When Bi$_{2}$Ca$_{4}$O in #139 (+2.4% shear deformation between [001] and [100]) is calculated with HSE, the theoretical bandgap is 1.45 eV. When GaInNb$_{4}$C$_{2}$ in #187 is calculated with TPSS, the theoretical bandgap is 0.00 eV. When Al$_{5}$NbTi$_{6}$ in #10 (under 12 GPa) is calculated with LAK, the theoretical bandgap is 0.00 eV. When In$_{2}$IrBa in #63 (under 3 GPa) is calculated with WC, the theoretical bandgap is 0.00 eV. When Cr$_{3}$Fe$_{2}$O$_{12}$ in #14 (using the Fe$_{2}$Se$_{3}$O$_{12}$ cell parameters) is calculated with HSE, the theoretical bandgap is 2.84 eV. We ran M06-HF on InGa2TeSe2 in P3m1 (at 1.5 GPa) and found that its theoretical bandgap is 5.32 eV. We ran HSE on Sr2CoH5 in I4mm (on the lattice of Sr2IrH5) and found that its theoretical bandgap is 0.91 eV. When Ti$_{3}$C$_{2}$As in #194 is calculated with HSE, the theoretical bandgap is 0.00 eV. When Zn$_{7}$CdO$_{8}$ in #156 is calculated with HSE, the theoretical bandgap is 2.19 eV. When Ga$_{2}$CuRh$_{2}$MnTi$_{2}$ in #115 is calculated with HSE, the theoretical bandgap is 0.00 eV. When PbCaBa in #62 (under 4 GPa) is calculated with r²SCAN, the theoretical bandgap is 0.42 eV. We ran GGA-PBEsol on AlPtV in #194 (magnetic ordering: ferromagnetic) and found that its theoretical bandgap is 0.00 eV. When HfAuZn4 in P6/mmm (-0.8% uniaxial strain along [0001]) is calculated with HSE, the theoretical bandgap is 0.00 eV. We ran GGA-PBEsol on LuYN$_{2}$ in #164 and found that its theoretical bandgap is 0.00 eV. In experiments on HfSe2 (CdI2 type, P-3m1), the band gap is 1.13 eV (indirect, optical absorption). We ran SCAN+rVV10 on hafnium(IV) selenide (HfSe$_{2}$) in #166 and found that its theoretical bandgap is 0.78 eV. When CdZn$_{4}$La$_{6}$Si in #65 is calculated with HSE, the theoretical bandgap is 0.00 eV. When In2B4PSb5 in P3m1 (-1.5% biaxial strain in the (0001) plane) is calculated with HSE, the theoretical bandgap is 0.00 eV. We ran rVV10 on PtPb$_{2}$O$_{2}$F$_{2}$ in #139 and found that its theoretical bandgap is 0.00 eV. We ran HSE on Fe$_{2}$WCSn in #123 (using the Fe$_{2}$CrCSn cell parameters) and found that its theoretical bandgap is 0.00 eV. We ran HSE on Pb2HfNbO6 in I4mm and found that its theoretical bandgap is 0.00 eV. As measured, unstrained CdAs2 (I4122) has a band gap of 1.0 eV (approximate value, crystalline). We ran DFT-LDA on cadmium diarsenide (CdAs$_{2}$) in #98 (-0.8% (100) biaxial strain) (remark: doubtful: the gap is so narrow that the bands may be crossed or inverted) and found that its theoretical bandgap is 0.06 eV. We ran HISS on InHf$_{3}$P in #63 (under uniaxial strain of +2.4% in the [010] direction) and found that its theoretical bandgap is 0.00 eV. In the lab, unstrained SiC (8H, P63mc) shows a band gap of 2.86 eV (indirect, exciton gap). We ran evGW0@r2SCAN on 8H-carborundum (+3.6% shear deformation between [11$\bar{2}$0] and [1$\bar{1}$00]) and found that its theoretical bandgap is 2.32 eV. When Sb3GaN4 in P3m1 (on the lattice of In3GaN4) is calculated with HSE, the theoretical bandgap is 0.00 eV. We ran GW (G₀W₀@PBE) on carbon dioxide (CO$_{2}$) in #64 and found that its theoretical bandgap is 10.38 eV. We ran evGW0@r2SCAN on AgCsS$_{3}$ in #15 (+1% (001) biaxial strain) and found that its theoretical bandgap is 3.30 eV. When CuNiRu in #44 is calculated with WC, the theoretical bandgap is 0.00 eV. When unstrained Mo5Ge3 (I4/mcm) is measured, the band gap is 0 eV (metallic, no gap). When Mo$_{5}$Ge$_{3}$ in #140 (under uniaxial strain of -2.25% in the [110] direction) is calculated with HSEsol, the theoretical bandgap is 0.00 eV. When VTiHfSe$_{6}$ in #8 is calculated with HSE06+D3(BJ), the theoretical bandgap is 0.00 eV. When yttrium(III) bromide (YBr$_{3}$) in #176 (using the CeBr$_{3}$ cell parameters) is calculated with HSE, the theoretical bandgap is 4.40 eV. When Ti$_{2}$ZrHfO$_{8}$ in #111 is calculated with TASK, the theoretical bandgap is 3.23 eV. We ran HSE on NiAgPd2In2 in P3m1 and found that its theoretical bandgap is 0.00 eV.